## HCOOH(ads) → COOH(ads) + H(ads) on Ru(0001) with 1.3 nm⁻² of preadsorbed 2,3-dimethylbutadiene, 1.59 nm² cell, dmbd: 2,3-dimethylbutadiene
harmonic transition-state theory on r²SCAN+rVV10//rev-vdW-DF2 results
remark: the same calculation in rev-vdW-DF2 missed its lab check on clean surfaces' barriers; any barrier to entering the layer is left out
log10(reaction probability per collision from the gas) at 300 °C, site blocking by the layer ignored: 0.0

## bond-breaking step BH₃* → BH₂* + H* on boron-precovered iridium (211), 3.7 B nm⁻², in-plane cell area 1.09 nm²
harmonic transition-state theory on RPBE//rev-vdW-DF2 results
remark: no saddle was found on the path
log10 of the reactive sticking coefficient at 300 °C: 0.0

## reaction Mo(CH2CHCH2)Cp(CO)2* → MoCp(CO)2* + CH2CHCH2* on Mo(321) precovered with 1.8 CH2CHCH2 per nm², in-plane cell area 1.67 nm²
harmonic transition-state theory on optB88-vdW//rev-vdW-DF2 results
remark: the same calculation in rev-vdW-DF2 missed its lab check on clean surfaces' barriers; the barrier may be far too high, as the path may not begin at the reactant's lowest pose; the layer rearranges into a higher form than its reference, and a lower one may exist; the search may have missed a lower arrangement of the layer; the saddle is mainly another motion than the bond's breaking; may be too fast, as any rise to the separated fragments isn't counted
log10(reaction probability per collision from the gas) at 300 °C, site blocking by the layer ignored: 0.0

## reaction Rh(C2H4)2(acac)* → Rh(CH3C(O)CHC(CH2)O)(C2H4)2* + H* on Rh(111) precovered with 6.4 CH3 per nm², 1.57 nm² cell, acac: acetylacetonate
harmonic transition-state theory on r²SCAN+rVV10//rev-vdW-DF2 results
remark: the same calculation in rev-vdW-DF2 missed its lab check on clean surfaces' barriers; the barrier may be too high, as the path starts above the reactants' lowest state; any barrier to entering the layer is left out; the slab's lower magnetic state isn't used; may be too fast, as any rise to the separated fragments isn't counted
log10(reaction probability per collision from the gas) at 300 °C, site blocking by the layer ignored: -3.7